{"formula": "a Si dangling bond (backed by three O) with added H near the interface of SiO2 on Si(001) (model 3)", "case": "3.6 Å into the amorphous SiO2 from interface 2", "xc": "DFT-HSE06", "remark": "one site in one model; a lower structure may be missing; this method missed its lab check", "binding energy (positive if bound) relative to interstitial H 5.4 Å into the amorphous SiO2 (Fermi level at the VBM of Si) [eV]": 2.34, "binding energy (positive if bound) relative to interstitial H 5.4 Å into the amorphous SiO2 (Fermi level at mid-gap of Si) [eV]": 2.99, "binding energy (positive if bound) relative to interstitial H 5.4 Å into the amorphous SiO2 (Fermi level at the CBM of Si) [eV]": 3.55}